DFT results

According to r²SCAN+rVV10 on r²SCAN geometries, an Co atom inserted into amorphous AlN (Fermi level at mid-gap) (remark: not checked against measurements; a learned potential made the glass) has a most stable charge state of 1 e. At the HSE06 on r²SCAN geometries level, one Ni interstitial in carbon-doped oxide (SiCOH) with one in four bridges being CH2 (Fermi level at mid-gap) (remark: not checked against measurements; the glass is a bond-switching model) shows a most stable charge state of 1 e. At the HSE06 on r²SCAN geometries level, an extra Y atom in hydrogenated amorphous silicon carbonitride (SiCN:H) with 21% H (Fermi level at mid-gap) (remark: not checked against measurements; the glass is a bond-switching model; the guest binds to a flaw of the glass in some cells) shows a most stable charge state of 1 e. At the DD-PBE0 on r²SCAN geometries level, an extra Co atom in amorphous SnO2 (Fermi level at mid-gap) (remark: not checked against measurements; a learned potential made the glass) shows a most stable charge state of 2 e. According to HSE06 on r²SCAN geometries, interstitial hydrogen at an a-type threading edge dislocation (TED) in Ga1 N1 [P63mc, #186] (Burgers vector 1/3⟨11-20⟩, line along [0001], glide plane (1-100), core structure: 8 ring, one defect per 10.4 Å of line) (remark: not checked against measurements) has a ground-state charge of the core-segregated defect with E_F at the middle of the band gap of 1 e, a most stable charge state in the bulk with the Fermi level at mid-gap of 1 e, a Fermi level above the bulk VBM at which the defect at the core changes between charge states +1 and 0 of 2.06 eV, a Fermi level above the bulk VBM at which the defect at the core changes between charge states 0 and -1 of 2.18 eV and an ε(+1/-1) − E_VBM in the bulk of 2.83 eV. At the HSE06 on r²SCAN geometries level, V interstitial at the 30° Shockley partial dislocation in Si [Fd-3m, #227] (Burgers vector 1/6⟨112⟩, line along ⟨110⟩, glide plane (111), core structure: glide set, with its core atoms paired along the line, one defect per 15.4 Å of line) (remark: not checked against measurements) shows a ground-state charge of the core-segregated defect with E_F at the middle of the band gap of 1 e, a most stable charge state in the bulk with the Fermi level at mid-gap of 1 e, a Fermi level above the bulk VBM at which the defect at the core changes between charge states +2 and +1 of 0.34 eV, a Fermi level above the bulk VBM at which the defect at the core changes between charge states +1 and 0 of 0.99 eV, an ε(+2/+1) − E_VBM in the bulk of 0.44 eV and an ε(+1/0) − E_VBM in the bulk of 1.00 eV. At the r2SCAN level, an Mn atom inserted into amorphous Si2N2O (Fermi level at mid-gap) (remark: not checked against measurements; a learned potential made the glass; no lower charge was tried; the guest binds to a flaw of the glass in some cells) shows a most stable charge state of 0.00 e. According to DD-PBE0 on r²SCAN geometries, one Pt interstitial in carbon-doped oxide (SiCOH) with one in four bridges being CH2 (Fermi level at mid-gap) (remark: not checked against measurements; the glass is a bond-switching model) has a most stable charge state of 0.00 e. According to DD-PBE0 on r²SCAN geometries, an La atom inserted into amorphous HfSiO4 (Fermi level at mid-gap) (remark: not checked against measurements; a learned potential made the glass) has a most stable charge state of 3 e. At the PBEsol on r²SCAN geometries level, an extra Rb atom in porous organosilicate glass (SiCOH) with two methyl groups to three Si (Fermi level at mid-gap) (remark: not checked against measurements; the glass is a bond-switching model) shows a most stable charge state of 1 e. According to r2SCAN, one additional Ga atom in an amorphous SiO2 network carrying one OH group per six Si atoms (Fermi level at mid-gap) (remark: not checked against measurements; the glass is a bond-switching model) has a most stable charge state of 1 e. According to HSE06 on r²SCAN geometries, boron interstitial at the 90° Shockley partial in C [Fd-3m, #227] (Burgers vector 1/6⟨112⟩, line along ⟨110⟩, glide plane (111), core structure: glide set, with the double-period reconstruction, one defect per 10.1 Å of line) (remark: not checked against measurements) has a ground-state charge of the core-segregated defect with E_F at the middle of the band gap of 0.00 e, a most stable charge state in the bulk with the Fermi level at mid-gap of -1 e, a Fermi level above the bulk VBM at which the defect at the core changes between charge states +1 and 0 of 1.09 eV, a Fermi level above the bulk VBM at which the defect at the core changes between charge states 0 and -2 of 3.36 eV, a Fermi level above the bulk VBM at which the defect at the core changes between charge states -2 and -3 of 4.57 eV and an ε(+1/0) − E_VBM in the bulk of 1.15 eV.